Simulation summary

compound; space group; method; result
Ca3AgAl3; #12; r2SCAN; "ε2 at 0.5 eV excluding the intraband (Drude) term 62; ε2 at 0.75 eV excluding the intraband (Drude) term 40; ε2 at 1 eV excluding the intraband (Drude) term 28; ε2 at 1.25 eV excluding the intraband (Drude) term 26; ε2 at 1.5 eV excluding the intraband (Drude) term 23; ε2 at 2 eV excluding the intraband (Drude) term 13"
LaRhGa; #129; r2SCAN; "ε2 at 3 eV excluding the intraband (Drude) term 11; ε2 at 5 eV excluding the intraband (Drude) term 6.7"
Sc2VInN; P4/mmm; r2SCAN; "ε2 at 0.5 eV excluding the intraband (Drude) term 15; ε2 at 0.75 eV excluding the intraband (Drude) term 20; ε2 at 1 eV excluding the intraband (Drude) term 26; ε2 at 1.25 eV excluding the intraband (Drude) term 17; ε2 at 1.5 eV excluding the intraband (Drude) term 12; ε2 at 2 eV excluding the intraband (Drude) term 22"
Ti2RhPd; #139; r2SCAN; "ε2 at 0.5 eV excluding the intraband (Drude) term 76; ε2 at 0.75 eV excluding the intraband (Drude) term 45; ε2 at 1 eV excluding the intraband (Drude) term 40; ε2 at 1.25 eV excluding the intraband (Drude) term 34; ε2 at 1.5 eV excluding the intraband (Drude) term 29; ε2 at 2 eV excluding the intraband (Drude) term 16"
Pd5AuBi4; #79; r2SCAN; "ε2 at 0.5 eV excluding the intraband (Drude) term 114; ε2 at 0.75 eV excluding the intraband (Drude) term 66; ε2 at 1 eV excluding the intraband (Drude) term 54; ε2 at 1.25 eV excluding the intraband (Drude) term 50; ε2 at 1.5 eV excluding the intraband (Drude) term 41; ε2 at 2 eV excluding the intraband (Drude) term 26"
YRhBi; Pnma; r2SCAN; "ε2 at 0.5 eV excluding the intraband (Drude) term 31; ε2 at 0.75 eV excluding the intraband (Drude) term 20; ε2 at 1 eV excluding the intraband (Drude) term 13; ε2 at 1.25 eV excluding the intraband (Drude) term 16; ε2 at 1.5 eV excluding the intraband (Drude) term 14; ε2 at 2 eV excluding the intraband (Drude) term 12"
Sr2Pd3AlSi4; #115; r2SCAN; "ε2 at 0.5 eV excluding the intraband (Drude) term 63; ε2 at 0.75 eV excluding the intraband (Drude) term 42; ε2 at 1 eV excluding the intraband (Drude) term 30; ε2 at 1.25 eV excluding the intraband (Drude) term 25; ε2 at 1.5 eV excluding the intraband (Drude) term 16; ε2 at 2 eV excluding the intraband (Drude) term 9.6"
HfPd6Bi; P4/mmm; r2SCAN; "ε2 at 3 eV excluding the intraband (Drude) term 18; ε2 at 5 eV excluding the intraband (Drude) term 7.8"